Task: estimate the DFT-r2SCAN result for a rhodium substitutional in C (space group #227) (lowest-energy configuration for each charge state).
Answer: relaxation volume in charge state 0 12.4 Å^3, rate of change of formation energy with (001) in-plane biaxial tensile strain at charge 0 -622 meV/%, strain sensitivity of the defect formation energy under [110] uniaxial tensile stress, signed minimum over orientations (q = 0) -347 meV/% and strain sensitivity of the defect formation energy under [110] uniaxial tensile stress, signed maximum over orientations (q = 0) -267 meV/%